First-principles data

BaAgBiSeS2 in Pm by HISS => alloy formation enthalpy from the P21/m parent compounds BaAgBiSe3 and BaAgBiS3 12.28 meV/atom